Computed values

Compound	Method	Remark	Migration energy of the substitutional arsenic–iridium vacancy complex along [1-10] [eV]
As grain-boundary diffusion in the Σ = 11 (113)[1-10] symmetric tilt GB of FCC Ir	DFT (PBEsol)	the same calculation in r2SCAN missed its lab check	1.85